{"formula": "β-Si3N4(10-10) with 4.5 NH2 and 4.5 NH per nm²", "case": "etch step (*N)3Si(NH2) + HCl(g) → (*N)3SiCl + NH3(g) (HCl replacing NH2), 1.32 nm² cell", "xc": "rev-vdW-DF2//r2SCAN+rVV10", "remark": "not checked against measurements", "reaction energy ΔEr (free reactants → free products) [eV]": -0.28, "reaction energy from separated reactants to adsorbed products [eV]": -0.69, "desorption energy of the gas-phase product [eV]": 0.41}
{"formula": "atomically adsorbed fluorine on I-covered Al3Ta(110) (Al-terminated, initial I coverage 2.9 per nm²)", "case": "simulation cell of 1.4 nm² in the surface plane", "xc": "rev-vdW-DF2", "sum of net atomic Bader charges over the adsorbate [e]": -0.98, "change in surface work function after adsorption [eV]": 0.05, "highest harmonic vibrational frequency of the adsorbate [cm^-1]": 367}
{"formula": "Al/F co-doped BaZrO3 perovskite (1 Al replacing Zr and 1 F replacing O per 8 f.u.)", "case": "minimum-energy configuration among those sampled, fully optimized, P4 symmetry, a ≤ b ≤ c in pseudocubic notation, monodomain, clamped-cell response at 0 K", "xc": "PBEsol", "remark": "not checked against measurements; its symmetry isn't settled", "secant permittivity along c between ±1 MV/cm": 50.8, "P_ind (1 MV/cm, c axis, stiffer polarity) [μC/cm²]": 4.31, "charged energy density at 1 MV/cm along c, in the less polarisable sense [J/cm³]": 2.14, "ΔPc at 1 MV/cm (E ∥ c, softer sense) [μC/cm²]": 4.51, "volumetric energy density stored on charging to 1 MV/cm along c with the softer bias polarity [J/cm³]": 2.28}
{"formula": "HfCp(NMe2)3 adsorbed on hydroxylated monoclinic HfO2(001), with 7.6 bridging OH per nm²", "case": "molecular adsorption, coverage 0.95 nm⁻²", "xc": "RPBE-D3//r2SCAN+rVV10", "remark": "not checked against measurements; partly dissociated, with a bond stretched by over 18%; at best metastable, as a reacted form is lower in r2SCAN+rVV10", "adsorption energy (negative if bound) [eV]": -0.90}